Compound  Space group  Case  Method  Remark  Result  experiment
zirconium(IV) selenide (ZrSe2)  Pca21  -  DFT (LDA)  doubtful: it includes the strain energy of another functional's geometry  relative total energy (P21/c phase taken as zero) 35.38 meV/atom  -
Zn2Hg2Se3Te  Pm  at 2 GPa  DFT-PBEsol  -  volume per atom 25.9 Å³/atom  -
LuGa2AlO6  R3  -  MACE-MPA-0+D3(BJ) (machine-learned potential)  -  formation energy per atom -2.78 eV/atom  -
Pt3SSe3Te2  P3m1  +1.5% biaxial strain in the (0001) plane, other dimensions held  PBE+D3(BJ)  -  energy difference ΔE with respect to the unstrained lattice 6.594 meV/atom; half-trace of the in-plane stress tensor (compression negative) 3.333 GPa  -
Ag2CuIn  P3m1  -  DFT-PBEsol  -  N(E) within ~0.4 eV of E_F 0.299 states/eV per atom  -
delta-ZrH2  Fm-3m  -  DFT (LDA)  -  N(E) within ~0.2 eV of E_F 0.453 states/eV per atom; mean carrier speed at the Fermi energy 2.621 10⁵ m/s  -
Sn5MgS6  P4mm  -  rev-vdW-DF2  doubtful: the gap is so narrow that the bands may be inverted  CBM effective mass 0.87 m_0  -
ordered K0.5Na0.5TaS3  P4/mmm  -  r2SCAN+D3(BJ)  -  volume per atom 22.2 Å³/atom  -
zinc-blende lead monoselenide  -  -  DFT-PBE  -  mass per unit volume 5.784 g cm⁻³; mean NN distance 2.988 angstrom; lattice parameter a 6.901 angstrom; ⟨d_NN⟩ (Pb site, 4-fold coordination) 2.988 angstrom  PbSe (rock-salt, Fm-3m): density = 8.27 g/cm³
ScTi6V  P-6m2  -  DFT-PBEsol  -  N(E) within ~0.2 eV of E_F 1.124 states/eV per atom  -
TiTaSiGe  Pmm2  -2% uniaxial strain parallel to [010]  DFT (r2SCAN)  -  volume per atom 15.7 Å³/atom  -
ScCoSi  Pnma  -2.25% uniaxial strain parallel to [100]  DFT-PBEsol  -  volume per atom 14.0 Å³/atom  -